Within AM05+SOC, Nb2BC (Amm2, no. 38) (same cell size and shape as V2BC) is found to have a computed bandgap energy of 0.00 eV. Rb3AuBr2 (I4/mmm, no. 139) was studied in DD-r2SCANH, where its computed bandgap energy equals 4.88 eV.